Relaxed structures from a DFT study of these cases:
- Zr in place of one Ti atom 0.2 Å below the Si/Ti-terminated Ti5Si3(0001) surface
- Zr in place of one Ti atom 1.1 Å below the Si/Ti-terminated Ti5Si3(0001) surface
- Zr in place of one Ti atom 3.8 Å below the Si/Ti-terminated Ti5Si3(0001) surface
- Zr in place of one Ti atom 5.1 Å below the Si/Ti-terminated Ti5Si3(0001) surface

They can include metastable forms, forms that only their symmetry keeps from distorting, and reference structures, such as a clean host or a free molecule. Many lattices were held, and may come from another functional. Learned potentials proposed many of the starting structures, and made any amorphous part.

A slab (18 Si, 27 Ti and 1 Zr atoms), relaxed in rev-vdW-DF2 with the first 16 atoms held:
46
Lattice="7.4436 0 0 -3.7218 6.4463 0 0 0 26.3" pbc="T T F"
Si 2.915 0 5.5
Ti 5.585 0 5.5
Ti 0.929 1.609 5.5
Si -1.458 2.524 5.5
Si 2.264 3.922 5.5
Ti -2.793 4.837 5.5
Ti 3.722 2.149 6.776
Ti 0 4.298 6.776
Ti 1.858 0 8.052
Si 4.529 0 8.052
Ti -0.929 1.609 8.052
Si 1.458 2.524 8.052
Si -2.264 3.922 8.052
Ti 2.793 4.837 8.052
Ti 3.722 2.149 9.328
Ti 0 4.298 9.328
Si 2.923 0 10.606
Ti 5.599 0 10.602
Ti 0.922 1.597 10.601
Si -1.461 2.531 10.601
Si 2.261 3.915 10.601
Ti -2.8 4.849 10.601
Ti 3.722 2.15 11.874
Ti 0.001 4.296 11.874
Si 4.523 0 13.149
Ti 1.852 0 13.169
Ti -0.925 1.603 13.156
Si 1.46 2.53 13.15
Si -2.262 3.916 13.15
Ti 2.797 4.843 13.156
Ti 3.721 2.146 14.427
Ti 0 4.301 14.427
Si 2.927 0 15.699
Ti 5.611 0 15.698
Ti 0.914 1.598 15.676
Si -1.474 2.554 15.697
Si 2.248 3.892 15.697
Ti 4.636 4.848 15.676
Ti 3.729 2.105 17.133
Ti 0.007 4.342 17.133
Ti -0.904 1.647 18.076
Ti 2.818 4.8 18.076
Si 1.447 2.587 18.245
Si 5.168 3.859 18.245
Zr 1.871 0 18.28
Si 4.65 0 18.319

A slab (18 Si, 27 Ti and 1 Zr atoms), relaxed in rev-vdW-DF2 with the first 16 atoms held:
46
Lattice="7.4436 0 0 -3.7218 6.4463 0 0 0 26.3" pbc="T T F"
Si 2.915 0 5.5
Ti 5.585 0 5.5
Ti 0.929 1.609 5.5
Si -1.458 2.524 5.5
Si 2.264 3.922 5.5
Ti -2.793 4.837 5.5
Ti 3.722 2.149 6.776
Ti 0 4.298 6.776
Ti 1.858 0 8.052
Si 4.529 0 8.052
Ti -0.929 1.609 8.052
Si 1.458 2.524 8.052
Si -2.264 3.922 8.052
Ti 2.793 4.837 8.052
Ti 3.722 2.149 9.328
Ti 0 4.298 9.328
Si 2.922 0 10.602
Ti 5.599 0 10.598
Ti 0.922 1.597 10.598
Si -1.462 2.531 10.602
Si 2.26 3.915 10.602
Ti -2.8 4.849 10.597
Ti 3.721 2.149 11.872
Ti 0 4.298 11.872
Si 5.18 3.916 13.15
Ti 1.848 0.001 13.16
Si 4.522 0.003 13.151
Ti -0.925 1.601 13.16
Si 1.462 2.529 13.15
Ti 2.797 4.846 13.16
Ti 3.721 2.15 14.424
Ti -0.001 4.298 14.409
Si 2.922 0.02 15.678
Ti 0.915 1.6 15.709
Si 5.964 2.524 15.679
Si 2.276 3.906 15.678
Ti -2.797 4.854 15.708
Ti 1.878 6.442 15.709
Ti 3.72 2.149 17.17
Zr -0.001 4.3 17.235
Ti -0.914 1.622 18.102
Ti 2.774 4.847 18.101
Ti -1.865 6.429 18.101
Si 4.601 0.082 18.396
Si 1.489 2.422 18.394
Si 5.072 3.946 18.393

A slab (18 Si, 27 Ti and 1 Zr atoms), relaxed in rev-vdW-DF2 with the first 16 atoms held:
46
Lattice="7.4436 0 0 -3.7218 6.4463 0 0 0 26.3" pbc="T T F"
Si 2.915 0 5.5
Ti 5.585 0 5.5
Ti 0.929 1.609 5.5
Si -1.458 2.524 5.5
Si 2.264 3.922 5.5
Ti -2.793 4.837 5.5
Ti 3.722 2.149 6.776
Ti 0 4.298 6.776
Ti 1.858 0 8.052
Si 4.529 0 8.052
Ti -0.929 1.609 8.052
Si 1.458 2.524 8.052
Si -2.264 3.922 8.052
Ti 2.793 4.837 8.052
Ti 3.722 2.149 9.328
Ti 0 4.298 9.328
Si 2.923 0.002 10.606
Ti 5.601 0 10.595
Ti 0.922 1.596 10.595
Si 5.98 2.53 10.605
Si 2.262 3.914 10.606
Ti -2.801 4.85 10.596
Ti 3.722 2.149 11.873
Ti 0 4.297 11.855
Si 4.542 0.033 13.121
Si 1.48 2.496 13.122
Si 5.144 3.917 13.123
Ti -0.921 1.608 13.191
Ti 2.79 4.845 13.191
Ti -1.868 6.44 13.192
Ti 3.722 2.148 14.462
Zr 0.001 4.298 14.483
Ti 0.91 1.596 15.742
Ti -2.793 4.861 15.743
Ti 1.886 6.435 15.742
Si 2.929 0.048 15.808
Si 5.939 2.512 15.806
Si 2.299 3.885 15.808
Ti 3.723 2.149 17.239
Ti 0 4.297 17.258
Ti 1.873 0 18.169
Ti -0.936 1.62 18.168
Ti 2.787 4.824 18.169
Si 4.571 0.004 18.359
Si 1.442 2.486 18.359
Si 5.155 3.955 18.361

A slab (18 Si, 27 Ti and 1 Zr atoms), relaxed in rev-vdW-DF2 with the first 16 atoms held:
46
Lattice="7.4436 0 0 -3.7218 6.4463 0 0 0 26.3" pbc="T T F"
Si 2.915 0 5.5
Ti 5.585 0 5.5
Ti 0.929 1.609 5.5
Si -1.458 2.524 5.5
Si 2.264 3.922 5.5
Ti -2.793 4.837 5.5
Ti 3.722 2.149 6.776
Ti 0 4.298 6.776
Ti 1.858 0 8.052
Si 4.529 0 8.052
Ti -0.929 1.609 8.052
Si 1.458 2.524 8.052
Si -2.264 3.922 8.052
Ti 2.793 4.837 8.052
Ti 3.722 2.149 9.328
Ti 0 4.298 9.328
Si 2.921 0 10.571
Ti 5.612 0 10.613
Ti 0.921 1.614 10.589
Si 5.977 2.532 10.618
Si 2.256 3.914 10.618
Ti 4.643 4.832 10.589
Ti 3.71 2.135 11.884
Ti -0.012 4.311 11.884
Zr 1.771 0 13.19
Si 4.552 0 13.166
Ti -0.927 1.616 13.183
Si 1.454 2.602 13.181
Si 5.176 3.844 13.181
Ti 2.795 4.829 13.183
Ti 3.711 2.127 14.467
Ti -0.01 4.318 14.467
Ti 5.628 0 15.707
Si 5.971 2.548 15.718
Si 2.25 3.898 15.719
Si 2.953 0 15.796
Ti 0.923 1.608 15.76
Ti 4.645 4.838 15.761
Ti 3.725 2.167 17.197
Ti 0.003 4.278 17.197
Ti -0.938 1.633 18.112
Ti 2.783 4.812 18.113
Ti 1.9 0 18.157
Si 4.574 0 18.292
Si 1.442 2.486 18.345
Si -2.28 3.96 18.345
